Simulation summary

HSE06 run on β-Ga2O3 (C2/m), C on O's site, charge +1, spin 1/2, on the O site with 3 Ga at a mean 1.87 Å, about Cs symmetry, nucleus: Ga with 5 O at 1.90 to 2.07 Å, 2.99 Å from the atom with the most spin (remark: this charge is never the stable one; the isotropic part lacks core polarization) finished: principal value of A(⁶⁹Ga) closest to zero = 28.9 MHz, ⁶⁹Ga A-tensor eigenvalue of intermediate magnitude = 29.1 MHz, ⁶⁹Ga principal hyperfine coupling constant (largest in magnitude) = 34.9 MHz
PBEsol on HSE06 geometries run on gallium mononitride (GaN), O_N-v_Ga complex, charge -1, spin 1/2, about C1 symmetry, nucleus: Ga with 4 N at 1.92 to 1.96 Å, 1.92 Å from the atom with the most spin (remark: the isotropic part lacks core polarization) finished: A_iso(⁶⁹Ga) = -76.3 MHz, anisotropic part (A∥ − a_iso)/2 of the ⁶⁹Ga hyperfine interaction = 1.31 MHz
RPBE//r2SCAN+rVV10 run on chlorine-terminated m-HfO2(-111) with a Cl surface density of 9.2 nm⁻², reaction Hf(HCOO)* + Cl* + HCOOH(g) → Hf(HCOO)2* + HCl(g) at a top Hf atom (originally bonded to 4 O and 3 Cl), periodic surface cell, 1.31 nm² in area (remark: not checked against measurements; a state may be metastable; includes the strain of a crowded layer; may include a rearrangement of the surface) finished: reaction energy of the ligand's uptake = -0.16 eV
LAK + defect scattering theory run on tetragonal copper dialuminide (CuAl2) (I4/mcm), Ge_Al (remark: not checked against measurements) finished: Tr(Δρ_0)/(3c) (c → 0) = 1.90 μΩ cm per at.%
RPBE on rescaled r2SCAN geometries run on cubic ruthenium monosilicide (RuSi) (Pm-3m), free-standing (110) slab, 0.62 nm thick,, 3-layer slab (remark: this method missed its lab check on elements' work functions) finished: WF = 4.73 eV
r2SCAN+rVV10 run on bare Cu(111) surface, surface Cu atom (bonded to 9 Cu, and to C of the adsorbate; 0.1 Å above the adsorbate-free surface's top heavy atom; one of 3 alike) beside reacted Fe(CO)5 (split into C4FeO4 (on Cu) and CO (on Cu)), adsorbed at a surface density of 1.14 × 10¹⁴ per cm² (remark: other products may be lower) finished: smallest bond length d(Cu–Cu) = 2.50 Å, max. Cu-Cu bond distance = 2.56 Å, Cu–C bond length to the adsorbate = 2.02 Å
ωB97M-V//ωB97X-D3(BJ) run on gas-phase dissociation Htriaz⁻ → triaz⁻ + H, parent molecule: 1,3-diisopropyltriazene, triaz: the neutral radical of the 1,3-diisopropyltriazenido ligand (remark: not checked against measurements; more diffuse functions might bind the anion more; the ion is at best metastable) finished: dissociation energy at 0 K = 1.42 eV
r2SCAN run on dual cation-doped m-HfO2 (P21/c) with La on 6.25% and Si on 3.12% of cation sites and charge-compensating vacancies on 1.56% of O sites, fully relaxed Hf29La2SiO63 supercell, one special quasi-random structure finished: orientationally averaged static dielectric constant, clamped cell = 18.6, smallest principal value of ε_r^S (static) = 15.5, intermediate principal low-frequency dielectric constant at constant strain, ionic plus electronic = 19.0, largest eigenvalue of the static dielectric tensor at fixed strain = 21.3